Computed values

Formula & Theory & Remark & Reaction energy (each species adsorbed separately) [eV] \\
\hline
elementary step AlH(CH3)Cl* → AlH(CH3)* + Cl* at the Al/Ni-terminated (110) surface of NiAl & r2SCAN+rVV10//rev-vdW-DF2 & this method puts whole depositions too far uphill & 0.35 \\